Simulation summary

Within PET-MAD-S 1.6 (machine-learned potential), NbHf$_3$O$_8$ (niobium hafnium oxide) (C222, No. 21) (+1.6% uniaxial strain along [100]) is found to have an E$_{strain}$ of 1.446 meV/atom and a uniaxial stress (+ tensile, − compressive) of 2.122 GPa. Within EAM (force field), the Fe-Co-Pt compound FeCo$_2$Pt (P2/m, No. 10) (+3.38% shear strain between [010] and [100]) is found to have an E$_{strain}$ of 2.954 meV/atom and a shearing stress (τ) of 2.367 GPa. Within MACE-MPA-0 (machine-learned potential), CdSnO3 (C2/m) (+1% biaxial strain in the (001) plane) is found to have an E$_{strain}$ of 1.406 meV/atom and an average in-plane stress (tensile positive) of 1.597 GPa. Within DFT (PBE), ordered Sn$_{0.2}$Si$_{0.8}$C (P3m1, No. 156) (+1% biaxial strain in the (11-20) plane) is found to have an E$_{strain}$ of 3.326 meV/atom and an average in-plane stress (tensile positive) of 4.560 GPa. Within rigid-ion Morse (force field), ordered Mg$_{0.6}$Zn$_{0.4}$O (R$\bar{3}$m, No. 166) (+1.12% shear strain between [1-100] and [11-20]) is found to have an E$_{strain}$ of 0.388 meV/atom and a shearing stress (τ) of 1.190 GPa. B1 LiCl (-1% biaxial strain in the (001) plane) was studied in r2SCAN+D3(BJ), where its E$_{strain}$ equals 1.019 meV/atom and its average in-plane stress (tensile positive) equals -0.880 GPa. Tb$_2$BiO$_2$ (terbium bismuth oxide) (I4/mmm, No. 139) (+1.5% biaxial strain in the (100) plane) was studied in PET-OMat-S (machine-learned potential), where its E$_{strain}$ equals 3.407 meV/atom and its average in-plane stress (tensile positive) equals 1.729 GPa. the Na-Ba-Bi compound NaBaBi (P$\bar{6}$2m, No. 189) (+2.25% biaxial strain in the (0001) plane, other dimensions held) was studied in SevenNet-0 (machine-learned potential), where its E$_{strain}$ equals 5.401 meV/atom and its average in-plane stress (tensile positive) equals 0.954 GPa.